Simulation summary

compound, symmetry, system, method, remark, result
S-doped Σ5 (310)[001] symmetric tilt grain boundary in fcc Ir, -, boundary loaded with 1.07 solute atoms per nm², r2SCAN meta-GGA, this method missed its lab check, "segregation energy at the most stable site, relative to the most stable site in bulk Ir (negative = bound) -2.06 eV"
excess Mo atom in non-crystalline Ru37Ta37N26, -, "relaxed from the largest voids, site-averaged", PBEsol on r2SCAN geometries, not checked against measurements; a learned potential made the glass, solution energy referenced to bulk Mo 0.86 eV
HF2⁻ attack on cluster-modeled low-k organosilicate (Si(OSiH3)3-CH3) in water with Si-C bond rupture, -, "associative pathway, 3 additional explicit waters, etchant concentration 1 mol/L", LC-ωPBE-D3(BJ)/SMD//B3LYP-D4, this method missed its lab check, Gibbs free energy barrier at 25 °C (largest rise from the reactants or any preceding minimum) 167.6 kJ mol⁻¹; base-10 logarithm of the per-bond Eyring rate in s⁻¹ at 25 °C and an etchant concentration of 1 mol L⁻¹ -16.6
a-InGaZnO (In:Ga:Zn = 2:3:1), -, "In atom (neighbours O at 2.10, 2.13, 2.15, 2.20 and 2.33 Å; nearest metal Ga at 3.14 Å; 2.56 Å from the defect) at an O vacancy (charge +1; the missing O was bonded to 2 In and 1 Ga; nearest metals Ga at 1.6 Å, In at 2.5 Å, In at 2.6 Å, Zn at 2.9 Å and Ga at 2.9 Å)", HSE06 on r2SCAN geometries, a learned potential made the glass; this form is never the stable one in HSE06, spin-up minus spin-down s-electron count in the atomic PAW sphere 0.024 electrons; p contribution to the atom's net spin in its projector augmented-wave (PAW) sphere 0.021 electrons; d-orbital spin population in the atom's PAW sphere 0.010 electrons
w-Al0.67Sc0.33N with Zn at 6.25% of the metal sites and charge-balancing vacancies at 2.08% of the N sites, -, "zero external stress, single Al29Sc16Zn3N47 SQS cell, concerted ferroelectric switching via layered hexagonal geometry", r2SCAN meta-GGA, the same calculation in r2SCAN+rVV10 missed its lab check; real films switch at far lower fields, "intrinsic coercive field from the maximum slope of the switching path, forward 14.0 MV/cm; intrinsic coercive field for backward switching, from the steepest slope of the energy path 12.5 MV/cm"
"La,Ga-codoped polar orthorhombic (Pca2_1) Hf0.5Zr0.5O2 with La on 6.25% and Ga on 6.25% of the cation sites and compensating vacancies on 3.12% of the O sites", -, "zero stress, one Hf14Zr14La2Ga2O62 special quasirandom structure (SQS)", r2SCAN+rVV10, not checked against measurements, calculated bandgap energy (counting any defect levels) 3.92 eV
N dopant at the O site of amorphous Ga-Zn-O with cation ratio Ga:Zn = 1:1, -, "threefold O site in the pristine host with Ga at 1.80 Å and Zn at 1.85 and 1.96 Å, E_F = E_C, ½N2 and ½O2 as references", HSE06 (relaxed in HSE06), "a learned potential made the glass; not checked against measurements, and a related check on crystals missed; one site in one model", formation energy of the defect in the +1 charge state 6.12 eV; formation energy of the defect in the 0 charge state 4.63 eV; formation energy of the defect in the -1 charge state 3.58 eV
ZrCl4 on the siloxane-terminated α-quartz SiO2(0001) surface, -, "adsorbed without dissociation, 0.70/nm²", r2SCAN+rVV10, -, distortion energy of the surface on adsorption 0.01 eV; E_def(adsorbate) 0.01 eV; adsorbate-surface interaction energy relative to the deformed fragments -0.42 eV; non-local dispersion part of the adsorption energy -0.29 eV; change in zero-point vibrational energy on adsorption 0.01 eV; maximum harmonic frequency of the adsorbate 423 1/cm
aqueous cleavage of the Si-O bond of Si(OH)2-O in the ring Si(OH)2O(Si(OH)2O) (a cluster model of strained SiO2) by H3PO4, -, "associative pathway, 3 additional explicit waters, etchant concentration 1 mol/L", ωB97M-V/C-PCM//B3LYP-D4, this method missed its lab check, Gibbs free energy barrier at 25 °C (largest rise from the reactants or any preceding minimum) 18.4 kJ mol⁻¹; base-10 logarithm of the per-bond Eyring rate in s⁻¹ at 25 °C and an etchant concentration of 1 mol L⁻¹ 9.6
isolated neutral Cr–Hf diatomic system, -, "lowest electronic state found, unrestricted calculation", scalar-relativistic MP2, "less sure, as one determinant describes the pair poorly; unlike r2SCAN's", difference between the numbers of majority- and minority-spin electrons at 1.6 Å 0.00; difference between the numbers of majority- and minority-spin electrons at 1.8 Å 0.00
gaseous C2Cl4⁻, -, "doublet, anion of: tetrachloroethylene", ωB97X-D3(BJ), -, minimum C-Cl bond length 1.708 Å; longest C–Cl bond distance 2.370 Å; R_C–C 1.317 Å
the gas-phase dissociative ionization e⁻ + Hdmae → (CH3)2NCH2CH2 + OH⁺ + 2 e⁻, -, parent molecule: 2-dimethylaminoethanol, CCSD(T)//ωB97X-D3(BJ), -, thermochemical threshold E_th(0 K) 16.98 eV
a-InGaZnO (In:Ga:Zn = 3:2:1), -, "In atom (bonded to 6 O; 3.31 Å from the defect) at interstitial H (charge -1; as a hydroxyl; nearest metals Zn at 2.6 Å, Ga at 2.6 Å, In at 2.8 Å, Ga at 2.9 Å and Zn at 3.3 Å)", r2SCAN meta-GGA, "such values missed their lab check, which had only other elements; a learned potential made the glass; metals trap two of the electrons, and in HSE06 such forms are almost never as stable as charge +1; includes a lasting rearrangement of the glass", quadrupole coupling constant C_Q of ¹¹⁵In -387 MHz; electric field gradient asymmetry parameter 0.84
low-density a-InGaZnO4 model with ρ = 5.53 g·cm⁻³, -, "O atom (neighbours Ga at 1.86 Å (which has 4 O), In at 2.20 Å (6 O), In at 2.22 Å (5 O), In at 2.29 Å (5 O)), quenched sample no. 1, free of defects", r2SCAN ΔSCF, not checked against measurements; a learned potential made the glass, O 1s binding energy relative to the average for oxygen in the defect-free film 0.39 eV
intermetallic OsAl, Pm-3m, "random substitution of aluminum by osmium, concentration 12% on the aluminum sublattice, 6.1 per 100 sites overall, frozen ions, orientationally averaged", PBEsol + Kubo-Greenwood, "not checked against measurements; run without spin, though such a defect may be magnetic; spin-orbit coupling, which is left out, would probably raise it", residual resistivity ρ_0 50.4 μΩ-cm; ρ_res/c (c = defect concentration) 8.2 μΩ cm per % of sites
orthorhombic-phase Hf0.5Zr0.5O2 with TiN(111) top and bottom electrodes, -, Zr atom (bonded to 6 O at 2.13 to 2.42 Å; 2.5 Å into the orthorhombic Hf0.5Zr0.5O2 from the electrode's outer plane that the polarization points towards) in a stack, PBEsol ΔSCF on r2SCAN geometries, "atoms' shifts narrowly missed their lab check; one small model of the interface; the stack's own moments are left out; a final state screened by an electron from the metal, up to 1 eV under the poorly screened one; the oxide's binding energies are probably too high", "Zr 3d binding energy relative to gas-phase ZrF4 (solid referenced to the Fermi level, gas to the vacuum level) -10.12 eV"